DFT results

PBE0-D3(BJ)/SMD//B3LYP-D4 with no outer waters run on NH₃ binding to [Rh(NH₃)₄(H₂O)₂]³⁺ in water (giving [Rh(NH₃)₅(H₂O)]³⁺ + H₂O) (remark: the same calculation in ωB97M-V/SMD missed its lab check; the method's mean absolute error on like measurements is 10.0 log units) finished: binding constant expressed as log10 K at 25 °C = 11.3
HSE06 run on carbon in Fd3̄m, substitutional Ti dopant (Ti_C), charge +1, spin 1/2, about C1 symmetry, nucleus: C with 4 C at 1.53 to 1.55 Å, 3.63 Å from the atom with the most spin finished: A(¹³C) principal value (smallest in magnitude) = 3.57 MHz, principal ¹³C hyperfine coupling constant of intermediate magnitude = 3.88 MHz, ¹³C hyperfine tensor eigenvalue with the largest absolute value = 11.2 MHz, core-polarization correction to the ¹³C Fermi-contact hyperfine coupling = -2.42 MHz
r²SCAN run on w-aluminum nitride, As dopant on an Al site (As_Al), net spin moment: 1 μB for charge +1, 0 μB for charge 0 (remark: one charge is never the lowest (negative U); one vibration describes it poorly; such values missed their lab check) finished: Huang–Rhys factor S for relaxation in charge state +1 from the geometry of charge state 0 = 31, 1D effective phonon energy ħΩ, charge +1, +1/0 CCD = 41 meV, Huang–Rhys factor S for relaxation in charge state 0 from the geometry of charge state +1 = 26, 1D effective phonon energy ħΩ, charge 0, +1/0 CCD = 45 meV, free-to-bound emission linewidth at 0 K (electron capture in charge state +1) = 0.40 eV, PL FWHM (0 K, hole capture, initial charge 0) = 0.51 eV
PBEsol ΔSCF on r2SCAN+rVV10 geometries run on bare, unpassivated (001) surface of the monoclinic polymorph of ZrO₂, C atom (in C2H5O; bonded to 3 H and C) of reacted EtOH (split into C2H5O (on Zr) and H (on O)), θ = 0.93 nm⁻² (remark: not checked against measurements; the surface is metastable, as it has a lower form; other products may be lower) finished: C 1s binding energy shift referenced to gas-phase ethanol (C bonded to 3 H and C) = -0.71 eV
RPBE on rescaled r2SCAN geometries run on Pd₂Al₃ in P3̄m1, freestanding [21̄1̄0]-oriented nanowire, 0.76 nm in diameter,, 12-atom Al₇Pd₅ repeat unit, axial transport at 300 K (remark: not checked against measurements; partly reconstructed from the ideal cut) finished: ballistic Landauer conductance = 3.32 G₀, specific ballistic conductance Gb/A = 0.553 ×10¹⁵ S/m², per-area ballistic conductance ratio (G/A)/(G/A)_bulk = 1.01, CRTA conductivity divided by the bulk value at identical τ = 0.566
PBEsol run on Si self-diffusion along the Σ5 (310)[001] symmetric tilt grain boundary in diamond-cubic Si, charge 0 (remark: not checked against measurements) finished: activation energy for diffusion along [001] (including any defect formation energy) = 2.86 eV, activation energy for diffusion along [13̄0] (including any defect formation energy) = 2.56 eV
r2SCAN on r2SCAN+rVV10 geometries run on clean Ir(111) surface, O atom (in C5H7O2; bonded to C, and to Ir of the surface; O-C 1.26 Å, O-surface Ir 2.16 Å) of the adsorbed product of the step Cu(acac)2 → Cu(acac)* + acac*, θ = 0.98 nm⁻² (remark: the product may have lower forms) finished: atoms-in-molecules (AIM) charge on O in the ground state = -1.15 e, Bader charge on core-ionised O, counting the hole's positive charge = -0.73 e, adsorbate Bader electron gain in the core-hole state (overstates charge transfer) = 0.74
r2SCAN+rVV10//rev-vdW-DF2 run on dissociation of adsorbed CH₃CHCHC into adsorbed CH₂CHCHC and H on the Al/Ru-terminated RuAl(110) surface (remark: not checked against measurements; the slab's lower magnetic state isn't used) finished: reaction energy for separately adsorbed reactants and products = -0.18 eV